First-principles data

[r2SCAN+SOC] La1 Pd4 Pt1 (No. 65): ΔE_f = -0.66 eV atom⁻¹
[r2SCAN+rVV10] ordered PbSe0.75Te0.25 (No. 166): volume per atom = 30.2 A^3/atom
[revTPSS] Mg2Cd2ZnTe5 (Imm2) (remark: doubtful: it includes the strain energy of another functional's geometry): ΔE_f = -0.57 eV atom⁻¹
[HSE06] Cu1 Hf1 Zn6 (No. 123): mean density of states in a window of roughly ±0.2 eV centred on E_F = 0.254 states/eV per atom, VRH shear modulus G = 46.66 GPa, E_VRH = 120.6 GPa, elastic constant C11 = 177.1 GPa, elastic constant C12 = 41.34 GPa, elastic constant C13 = 75.22 GPa
[HSE06] Ca1 O2 (No. 33), -3% biaxial strain in (001), no Poisson relaxation: theoretical E_g (direct) = 5.988 eV
[mBEEF] As3 Sc6 Se2 Te1 (No. 12): theoretical bandgap = 0.00 eV
[HISS+SOC] K1 Mg4 Sb3 (No. 123), under 2 GPa pressure: theoretical E_g (direct) = 1.433 eV
[rev-vdW-DF2] Pt2AuCu2 (C2/m): volume per atom = 14.7 A^3/atom
[SCAN+rVV10] C1 Ta2 V1 (No. 194): mean density of states in a window of roughly ±0.2 eV centred on E_F = 0.999 states/eV per atom
[r2SCAN] Cd2 O3 Sr1 (No. 65): ρ_calc = 6.182 g cm⁻³, nearest-neighbor distance averaged over all atoms = 2.236 angstrom, unit-cell parameter a = 4.476 angstrom, unit-cell edge length b = 12.66 angstrom, c lattice constant = 3.417 angstrom, avg. NN distance at the Cd site (4 neighbors) = 2.201 angstrom
[PBEsol] Mn2 Sb2 Sr1 (No. 164) (remark: not the ground state): mean density of states in a window of roughly ±0.2 eV centred on E_F = 1.215 states/eV per atom, spin polarization around the Fermi energy = -51.60 %
[r2SCAN] Co1 Sn4 (No. 68): ΔE_f = 0.08 eV atom⁻¹